First-principles data

Within HSE06 hybrid DFT, CaBi2O4 (C2/m) is found to have a computed band gap of 2.9 eV.

MgMn2Rh2P4 (P21/m) was studied in r2SCAN+rVV10, where its atomic volume equals 15 Å3/atom.